Simulation summary

F-exchanged β-Si$_3$N$_4$(0001) (6.0 NH$_2$ and 6.0 NH per nm², 6.0 NH$_2$→F exchanges per nm²), one impact of a neutral 25 eV Ar atom, normal incidence, impact parameters 0.14 Å to H (0.7 Å above the surface) and 0.53 Å to N (0.2 Å below), slab at 0 K, depth measured from the topmost host atom, positive inward | r²SCAN molecular dynamics (remark: the total energy wasn't well conserved; one trajectory, not a mean) | potential energy gained by the system at time 1.2 fs: -0.03 eV | potential energy gained by the system at time 7.1 fs: 0.04 eV | potential energy gained by the system at time 13 fs: 0.98 eV | potential energy gained by the system at time 20 fs: 5.69 eV | potential energy gained by the system at time 27.8 fs: 11.62 eV | potential energy gained by the system at time 28.5 fs: 11.84 eV
bare W(110), one impact of a neutral 75 eV Ar atom, incident along the normal, aimed at a point 0.1 Å from the highest W atom, on a line that passes 0.10 Å from W at the top and 1.48 Å from W 2.1 Å below the top, slab at 0 K, depths below the host's highest atom, negative above it | r²SCAN molecular dynamics (remark: one trajectory, not a mean) | potential energy gained by the system at time 673.2 fs: 11.61 eV
Si(110) surface capped with one H per outermost atom and then modified by adding HCl at an areal density of 3.2 nm⁻², recoil ejection of H from the surface, H atom 0.97 Å below the topmost atom, with 1 H-Si bond to the surface, 4.168 eV recoil along the outward surface normal, 1.25 nm² cell, 0 K, single trajectory | r²SCAN molecular dynamics | potential energy gained by the system at time 1.95 fs: 0.56 eV | potential energy gained by the system at time 4.18 fs: 1.85 eV | potential energy gained by the system at time 7.2 fs: 3.03 eV | potential energy gained by the system at time 11.71 fs: 3.52 eV | potential energy gained by the system at time 19.15 fs: 3.71 eV | potential energy gained by the system at time 29.19 fs: 3.80 eV
pristine TiN(100), one impact of a neutral 50 eV Ar atom, incident at 30° from the normal, on a line that passes 0.06 Å from N at the top and 1.98 Å from Ti 0.2 Å below the top, slab at 0 K, depths below the host's highest atom, negative above it | r²SCAN molecular dynamics (remark: one trajectory, not a mean) | potential energy gained by the system at time 0.8 fs: -0.03 eV | potential energy gained by the system at time 5 fs: -0.04 eV | potential energy gained by the system at time 9.2 fs: -0.01 eV | potential energy gained by the system at time 13.4 fs: 0.45 eV | potential energy gained by the system at time 17.6 fs: 3.29 eV | potential energy gained by the system at time 22.1 fs: 11.88 eV